DFT results

formula & space group & case & theory & remark & result \\
\hline
the transition state of the gas-phase ligand exchange Ir(CH3)F5 + Al(CH3)3 → Ir(CH3)2F4 + Al(CH3)2F & - & quartet path, step 2 of 2 & ωB97X-D3(BJ) & - & distance between the Ir and F atoms whose bond is broken in the reaction 2.63 Å; bond order (Mayer) of the Ir–F bond broken on going from reactants to products 0.10; distance between the Al and C atoms whose bond is broken in the reaction 4.15 Å; bond order (Mayer) of the Al–C bond broken on going from reactants to products 0.00; distance between the Ir and C atoms that become bonded in the reaction 2.92 Å; Ir-C Mayer bond order (bond formed by the reaction) 0.23 \\
beta-Ga2O3 & C2/m & Os on Ga's site, on the Ga site with 6 O neighbours at a mean 2.00 Å, net spin 3 μB at charge +2 and 2 μB at charge +1 & r2SCAN + one-dimensional multiphonon theory with HSE06 coupling & the host also self-traps holes; the repulsion is overstated; such values missed their lab check badly, and real capture can be far faster & direct multiphonon hole capture cross-section at 300 K, charge state +1 6.6e-22 cm² \\
indium gallium oxide (amorphous, 1 In per 2 Ga) & - & O atom (bonded to 1 In and 2 Ga; 3.90 Å from the defect) at interstitial H (charge -1; as H on metal; nearest metals Ga at 1.6 Å, In at 2.5 Å, Ga at 2.7 Å, Ga at 2.8 Å and In at 3.5 Å) & DFT (r2SCAN) & not checked against measurements; a learned potential made the glass; usually not the lowest form at this charge; includes a lasting rearrangement of the glass; without the cell's charged background, about 0.2 eV higher per unit of positive charge; with the core hole its sign may differ & initial-state chemical shift of the O 1s binding energy from its mean in the defect-free film -0.13 eV; ΔE$_B$(O 1s, initial state) with respect to the same site in the defect-free cell 0.00 eV \\
uncoated RuAl(110) substrate & - & ordered monolayer of the sulfonic acid C12H26O3S (R-SO3H → RSO3* + ½ H2, R = dodecyl), 3.19 molecules/nm², 2 per cell & rev-vdW-DF2 & r2SCAN+rVV10's magnetism here may be an artefact & number of gauche dihedrals in the tail chains 0 per cell; average number of bonds anchoring the adsorbate to the surface 2.5 per molecule; average adsorbate–substrate bond length d(O–Ru) 2.21 Å; bond distance between the adsorbate O and the surface Al 1.97 Å \\
β-ZrF$_4$(100) with one additional formula unit of ZrF$_4$ & - & ligand transfer F* + SnCl4 → Cl* + SnFCl3, which hands Cl to the added Zr atom (originally bonded to 6 F), 1.54 nm² surface cell & r2SCAN+rVV10 & not checked against measurements & adsorption energy E$_{ads}$ prior to reaction, with negative values for exothermic adsorption -0.94 eV; ΔE (separated reactants → separated products) 0.60 eV; reaction energy from the separated reactants to the adsorbed products, before desorption -0.64 eV; E$_{des}$ of the gaseous product 1.23 eV \\
non-polar orthorhombic (Pbcn) HfO2 with Se on 3.12% of the anion sites & - & fully relaxed Hf$_{32}$O$_{62}$Se$_2$ supercell & HSE06 on r2SCAN+rVV10 geometries & not checked against measurements & computed VBM–CBM gap (counting any defect levels) 4.00 eV \\
Si-Si bond cleavage in Si(OH)$_3$-SiH$_2$PH$_2$ by HF$_2$⁻ in aqueous solution (P-doped Si cluster model) & - & 3 additional explicit water molecules, 1 M etchant, associative mechanism & ωB97M-V/SMD//B3LYP-D4 & this method missed its lab check; the change with temperature is unreliable & ΔG‡ at 80 °C (maximum rise in G from the reactants or any prior minimum) 64.6 kJ mol⁻¹; log10 of the reaction rate per bond in 1/s from the Eyring equation at 80 °C with 1 M etchant 3.3 \\
CH$_3$O adsorbate on Ir(211) precovered with ethylcyclopentadienyl at an areal density of 1.6 nm⁻² & - & surface cell area 1.82 nm² & RPBE//rev-vdW-DF2 & the same calculation in rev-vdW-DF2 missed its lab check on clean surfaces; the clean surface's cell may differ in width & ΔΔE_ads vs. clean surface (positive = weaker binding) 0.16 eV \\